Compound & Space group & Case & Method & Remark & Result \\
\hline
ZnIn2S4 & - & Pb substituting for In (4-fold site) in a sheet, 1 in 8 & HSE06 hybrid DFT & doubtful & WF 5.95 eV \\
Be4SeTe3 & P-4m2 & P substituting for Se, 1 in 8 & TPSS & doubtful: it includes the strain energy of another functional's geometry & substitution energy E_sub 1.76 eV \\
scheelite-type SrMoO4 & I41/a & Ca substituting for Sr, 1 in 8 & HSE06 hybrid DFT & - & theoretical largest eigenvalue gap in the neighborhood of the Fermi level 5.189 eV; theoretical gap between the highest occupied and lowest unoccupied levels 5.189 eV \\
MoCo2 & Cmcm & (001) surface plane, 8.2-Å-thick slab & HSE06 hybrid DFT & - & theoretical VBM–CBM gap 0.00 eV \\
CaZnP & C2/m & - & N12 & - & transverse elastic wave velocity in the polycrystal 2.978 km/s; Debye temperature from elastic constants 363.6 K \\
Pd2Sn & P-62m & (10-10) surface, 6.4 Å film & BEEF-vdW & - & DOS within ~0.2 eV of EF 0.298 states/eV per atom \\
Pt2Au2Cu3 & P-1 & substitutional In on the Au site (In_Au), 1 in every 8 substituted & DFT (PBEsol) & - & DOS within ~0.4 eV of EF 0.425 states/eV per atom \\
H6AlO4I & C2/c & Ga substituting for Al, 1 in 4 & DD-r2SCANH & - & theoretical largest eigenvalue gap in the neighborhood of the Fermi level 7.189 eV; theoretical gap between the highest occupied and lowest unoccupied levels 7.189 eV \\
Hf2TaMoSi2 & Pmn21 & (100) surface plane, 3.5-Å-thick slab & EV93 & - & WF 3.38 eV \\
TaW2Mo & Immm & - & r2SCAN+SOC & - & DOS within ~0.2 eV of EF 0.373 states/eV per atom; ⟨vF⟩ 7.393 10⁵ m/s \\
NiHfAs2 & - & (001) slab, film thickness ~13 Å, plane indexed on the ordered lattice & optB86b-vdW & - & theoretical VBM–CBM gap 0.00 eV \\
Cu2FeSnS4 & I-42m & (100) surface, 10.8 Å film & DFT (PBEsol) & not the ground state & E_surf 0.80 J/m2 \\
NbRuAu & Cmcm & neutral Nb vacancy (V_Nb), 36-site supercell & DFT (PBEsol) & - & DOS within ~0.4 eV of EF 0.563 states/eV per atom \\
Ru3Ni2Cu & C2 & - & DFT (PBEsol) & - & DOS within ~0.4 eV of EF 1.263 states/eV per atom \\
Zn2Hg2STe3 & Cm & - & DFT (PBEsol) & - & lattice parameter a 7.511 angstrom; b-axis length 4.341 angstrom; unit-cell edge length c 14.36 angstrom; density ρ 6.820 g cm⁻³; average distance from each atom to its closest neighbor 2.565 angstrom; average S nearest-neighbor distance 2.307 angstrom \\
Mn3Ga2Al2 & - & (100) slab, film thickness ~8 Å, plane indexed on the ordered lattice & DFT-LDA & - & DOS within ~0.2 eV of EF 0.674 states/eV per atom; DOS spin polarization near EF -20.96 %; largest local spin magnetic moment μ_spin 3.357 Bohr magnetons \\
Cs3Au2I & P4/mmm & neutral I vacancy (V_I), 24-site supercell, all Δμ = 0 relative to the elemental phases & r2SCAN meta-GGA & - & defect formation energy 3.61 eV \\
CdZnSSe & Pmm2 & substitutional Ga on the Zn site (Ga_Zn) (site 2 of 3), 1 in every 6 substituted & r2SCAN meta-GGA & - & substitution energy E_sub 1.55 eV \\
TiSb4 & Cmmm & - & DFT (PBEsol) & - & DOS within ~0.4 eV of EF 0.739 states/eV per atom; maximum zone-centre phonon frequency ω_max of the modelled cell 203.7 cm-1 \\
Ga5P2As2Sb & C2 & (100) surface plane, 17.9-Å-thick slab & HISS & - & theoretical smallest valence-to-conduction band gap at the same k-point 1.775 eV \\
Sr2Pd4Ge3Si & P-4m2 & Pt substituting for Pd (site 3 of 3), 1 in 16 & HSE06 hybrid DFT & - & DOS within ~0.4 eV of EF 0.412 states/eV per atom \\
Cs2SnBr2Cl2I2 & Fmmm & - & SCAN+rVV10 & - & CBM effective mass 0.45 m0 \\
Ir2InGa & P4/mmm & (110) surface, 12.6 Å film & r2SCAN meta-GGA & - & DOS within ~0.2 eV of EF 0.492 states/eV per atom \\
RuRhAlSi & F-43m & (110) surface plane, 4.2-Å-thick slab & HSE12s & - & theoretical VBM–CBM gap 0.00 eV \\